DFT results

| formula | system | method | remark | result |
|---|---|---|---|---|
| Ni substituting for Al at the coincidence interface of NiAl(110) with N-terminated wurtzite AlN(000-1) | AlN strained 3.7% and -2.7% to fit a 8:11 surface-cell match at 12.4°, antisite density one per 0.93 nm² | DFT (r2SCAN) | not checked against measurements; an idealized interface, with no sites tried inside the AlN | lowest segregation energy, referenced to a substitutional site in bulk NiAl (negative values favour segregation) -0.46 eV |
| Cu substituting for Ni at the coincidence interface of NiAl(110) with Ta-terminated WC-type TaN(0001) | substituting on the most open Ni site, one solute atom per 1.51 nm², matched at 13:20 surface cells, rotated by 16.1°, TaN strained by 1.5% and -0.6% | DFT (r2SCAN) | not checked against measurements; an idealized interface, with no sites tried inside the TaN | ΔE_seg from a substitutional site in bulk NiAl (negative = attractive) -0.03 eV |